Simulation summary

Q: What does PET-OMAD-S (machine-learned potential) give for TiSi3C4 [P3m1, No. 156]?
A: The volume is 11.0 Å^3/atom.

Task: estimate the SevenNet-0 (machine-learned potential) result for LiAlS2 (lithium aluminum disulfide) [R3m, No. 160].
Answer: volume 20.2 Å^3/atom

Task: estimate the AM05 result for LiGaS2 (lithium gallium sulfide) [Pmn21, No. 31] (remark: doubtful: it includes the strain energy of another functional's geometry).
Answer: formation energy -0.89 eV per atom

Task: estimate the r²SCAN+rVV10 result for the neutral point defect O_{i} in Hf8N5 [P-4m2, No. 115] (26-atom cell, Hf-rich growth conditions) (remark: doubtful: it includes the strain energy of another functional's geometry).
Answer: formation energy -5.03 eV

Task: estimate the PW91 result for the (111) surface of α′-Ag3In [Pm-3m] (14.7 Å film).
Answer: calculated bandgap energy 0.00 eV

Q: What does r²SCAN give for the point defect N_{O} (next to 1 Ta) in Sr4AlTaO8 [C2/m, No. 12] (N doping level: 6.25%)?
A: The M_tot per cell is 1 μB and the largest on-site spin moment is 0.618 μB.

Q: What does PBEsol give for GeSiO4 [C2, No. 5]?
A: The volume is 15.8 Å^3/atom.

Q: What does PBE give for the rock-salt magnesia (001) surface (4.2 Å thick film)?
A: The ionisation energy is 5.27 eV.
Experiment gives MgO (Fm-3m) an ionisation energy of 6.7 eV (MIES).

Q: What does MS2 give for the neutral point defect V_{O} (site 4 of 4) in ScInSi2O7 [C2, No. 5] (33-atom supercell, elemental reference states) (remark: doubtful: it includes the strain energy of another functional's geometry)?
A: The formation energy is 5.52 eV.

Q: What does optB88-vdW give for the Zr2CN (11-20) surface [R-3m, No. 166] (4.9 Å thick film) (remark: doubtful: it includes the strain energy of another functional's geometry)?
A: The surface energy σ is 3.34 J m⁻².

Task: estimate the PBE result for the B2NP (11-20) surface [R3m, No. 160] (7.2 Å thick film).
Answer: ionisation energy 5.03 eV

Q: What does LDA give for the neutral point defect V_{K} in KFeF3 (potassium iron trifluoride) [I4/mcm, No. 140] (30-atom supercell)?
A: The DOS within ~0.4 eV of EF is 0.651 states/eV per atom, the spin polarisation of the electronic states near the Fermi level is -99.97 %, the M_tot per cell is 25 μB and the largest on-site spin moment is 3.775 μB.